First-principles data

Calculations on La₄Pd₃Si in Pmm2 with r2SCAN yield a Vzz(Si) of -2.05 ×10²¹ V/m² and an EFG asymmetry (Si) of 0.48.

With r2SCAN, we obtain for ZnBeS₂ in I-42d an electron DOS effective mass of 0.43 m₀, an effective conduction band density of states (300 K) of 7.2e+18 cm⁻³, an energy distance from the lowest conduction band to the next of 0.58 eV, a mh* of 0.79 m₀, a hole density-of-states effective mass of 1.4 m₀ and a valence band effective density of states Nv at 300 K of 4.1e+19 cm⁻³.

Calculations on K2TlSnBr6 in P21/c with r2SCAN+rVV10 yield a tin 5s band centre (filled states only, Fermi level at zero) of -6.39 eV, a Sn 5p orbital occupancy per atom of 1.7, a Br 4p orbital occupancy per atom of 5.5 and a bromine 4p band centre (filled states only, Fermi level at zero) of -2.83 eV.

With r2SCAN+U, we obtain for Fe3O2F4 in P1 a mean Bader charge on iron atoms of 1.86 e, a mean Bader charge on oxygen atoms of -1.21 e and a mean Bader charge on fluorine atoms of -0.79 e.